Calculated properties

[DFT-r2SCAN] Mg at the coincidence interface of Ru(0001) with bcc Ta(110), most stable solute site, one solute atom every 0.76 nm², 6:5 match of surface cells, rotated 19.5°, Ta strained 0.2% and -1.8% in-plane (remark: an idealized interface, with no sites tried inside the Ta): shortest Mg-Ru distance from the solute = 2.63 Å, Bader charge of the Mg solute = 1.60 e, Voronoi volume of the Mg solute = 14.2 Å³